DFT results

With hybrid DFT (HSE06), we obtain for a (11$\bar{2}$0) slab of KIrSe$_2$ [R$\bar{3}$m] (9.7 Å thick) an electron affinity of 3.0 eV.

With PBEsol+D3(BJ), we obtain for a 2D form of Si$_2$Te$_2$I [P$\bar{1}$] (2-layer-thick film) an electron affinity of 3.1 eV.

With r2SCAN-L, we obtain for a (001) slab of low cristobalite (SiO$_2$) (7.0 Å thick) an electron affinity of 4.2 eV. Measurements on SiO2 (phase not stated) find an electron affinity of 0.9 eV.

Calculations on a (010) slab of OsBiSe [P2$_1$/c] (16.0 Å thick) with hybrid DFT (HSE06) yield an electron affinity of 4.3 eV.

With DFT-PBEsol, we obtain for a (100) slab of tetragonal BaO$_2$ [I4/mmm] (20.8 Å thick) an electron affinity of 1.8 eV.

With HISS, we obtain for a (110) slab of ordered Hf$_{0.5}$Ti$_{0.5}$Se$_2$ [Imma] (12.9 Å thick) an electron affinity of 5.2 eV.

With HSE06+D3, we obtain for a 2D form of InSeF [C2/m] (2-layer-thick film) an electron affinity of 4.1 eV.

Calculations on a (100) slab of MgAg$_2$GeTe$_4$ [I$\bar{4}$2m] (12.7 Å thick) with hybrid DFT (HSE06) yield an electron affinity of 5.1 eV.

With SCAN+rVV10, we obtain for a (100) slab of SrSnS$_2$ [P2$_1$/m] (8.4 Å thick) an electron affinity of 3.2 eV.

With DFT-PBEsol, we obtain for the (010) surface of Pb4O2SBr2 [C2/m] (4.1 Å film) an electron affinity of 2.9 eV.

Calculations on a 2D form of GeP with DFT (r2SCAN) yield an electron affinity of 4.4 eV.

With MVS, we obtain for the (010) surface of Ag3BrI2 [Imm2] (20.2 Å film) an electron affinity of 3.9 eV.

With DFT (r2SCAN), we obtain for a 2D form of PbZnO$_2$ [P4mm] (1-layer slab) (remark: doubtful) an electron affinity of 3.1 eV.

Calculations on a sheet of Bi2SbGaTe6 [Pm] (2 layers) with hybrid DFT (HSE06) (remark: doubtful) yield an electron affinity of 4.8 eV.

With HISS+SOC, we obtain for a (010) slab of SrLaCuSe$_3$ [P2$_1$/m] (10.3 Å thick) an electron affinity of 3.5 eV.

With r2SCAN+D4, we obtain for a (110) slab of tetragonal MgF$_2$ (13.1 Å thick) an electron affinity of 2.4 eV.

Calculations on a (010) slab of ZnInNO [Pmc2$_1$] (5.8 Å thick) with HISS+SOC (remark: doubtful: the cells may differ in a second way, such as a distortion that only some of them made, so their differences needn't come from the stated change) yield an electron affinity of 3.7 eV.

With TASK, we obtain for the (010) surface of GaAlN2 [Pna21] (15.7 Å film) an electron affinity of 1.9 eV.

Calculations on a (010) slab of K$_2$VCl$_3$F [Immm] (7.3 Å thick) with HSE12s (remark: not the ground state) yield an electron affinity of 1.4 eV.

With hybrid DFT (HSE06), we obtain for a (010) slab of TlCdSb [Pnma] (9.9 Å thick) an electron affinity of 3.5 eV.

Calculations on a (001) slab of β-SrHN (11.1 Å thick) with DFT-PBEsol yield an electron affinity of 1.2 eV.

With DFT-PBEsol, we obtain for a (1 0 0)-oriented surface of AuKCl2 [C2/m] (film thickness 4.1 Å) an electron affinity of 2.2 eV.

Calculations on a (100) slab of Mg$_2$Cd$_3$S$_4$Se [Imm2] (8.2 Å thick) with r2SCAN+rVV10 yield an electron affinity of 3.9 eV.

With MVS, we obtain for a 2D form of HfZrSe$_2$Te$_2$ [Pm] (2-layer-thick film) an electron affinity of 5.1 eV.

With sX-LDA, we obtain for S substituting for Se (3-fold site) in a sheet of Bi$_2$Se$_2$Te (dopant: S, 7.14%) (remark: doubtful) an electron affinity of 4.8 eV.

Calculations on a (100) slab of Rb$_2$N$_3$I [P4/mbm] (12.4 Å thick) with hybrid DFT (HSE06) yield an electron affinity of 1.1 eV.

Calculations on the (100) surface of Cs2CuAuCl6 [I4/mmm] (10.7 Å film) with optB88-vdW yield an electron affinity of 5.3 eV.

Calculations on a (110) slab of IrNiO$_4$ [I4$_1$md] (8.8 Å thick) with hybrid DFT (HSE06) (remark: doubtful) yield an electron affinity of 6.9 eV.

With vdW-DF-cx, we obtain for a sheet of PdGeSe4 [P2/m] (1 layer) an electron affinity of 5.3 eV.

Calculations on the (100) surface of K2CaBr4 [C2/m] (18.3 Å film) with r2SCAN+D3(BJ)-ATM yield an electron affinity of 1.3 eV.

Calculations on a (11$\bar{2}$0) slab of InGa$_4$AsSb$_4$ [R3m] (4.3 Å thick) with BEEF-vdW yield an electron affinity of 4.0 eV.

With hybrid DFT (HSE06), we obtain for a (100) slab of YTaN$_2$O [Pnma] (8.5 Å thick) an electron affinity of 3.3 eV.